Calculated properties

r²SCAN gives the Fe-Rh compound Fe5Rh (C2/m, #12) a modulus of elasticity in shear of 87.4 GPa, an elastic modulus (E) of 228 GPa, a transverse contraction ratio of 0.30, a density of 8.61 g/cc, an incompressibility K of 192 GPa and a universal elastic anisotropy index of 0.66. r²SCAN gives the iron uranium selenide FeUSe3 (Cmcm, #63) a conduction-band density-of-states effective mass of 8.3 m_0, a 300 K effective density of conduction-band states N_C of 6.1e+20 per cm³, an energy difference from the first conduction band to the next with the same spin of 0.00 eV, a hole effective mass of 3.5 m_0, a density of states effective mass of holes of 4.5 m_0 and a valence band effective density of states N_v at room temperature of 2.4e+20 per cm³. r²SCAN gives CsAg2AlF6 (R-3) a ΔH_f of -2.6 eV per atom. r²SCAN gives Sr2AgSn8 (P4/mmm) a ΔH_f of -0.2 eV per atom. r²SCAN gives the Ca-Mg compound CaMg8 (I4/mmm, #139) a ρ × λ (worst axis) of 14.2 ×10⁻¹⁶ Ω m². r²SCAN+U gives the sodium calcium cerium chloride NaCaCeCl6 (P-31c, #163) a conduction-band density-of-states effective mass of 37 m_0, a 300 K effective density of conduction-band states N_C of 5.7e+21 per cm³, an energy difference from the first conduction band to the next with the same spin of 0.00 eV, an E_CBM(opposite spin) − E_CBM of 0.81 eV, a density of states effective mass of holes of 28 m_0 and a valence band effective density of states N_v at room temperature of 3.6e+21 per cm³. r²SCAN gives Sc4Sb2PS (P2/m, #10) a modulus of elasticity in shear of 53.1 GPa, an elastic modulus (E) of 132 GPa, a transverse contraction ratio of 0.24, a density of 4.67 g/cc, an incompressibility K of 84.1 GPa and a universal elastic anisotropy index of 0.51. r²SCAN predicts that the Nd-Ni-In compound NdNiIn4 (Cmcm, #63) has a ρ × λ (worst axis) of 30.9 ×10⁻¹⁶ Ω m².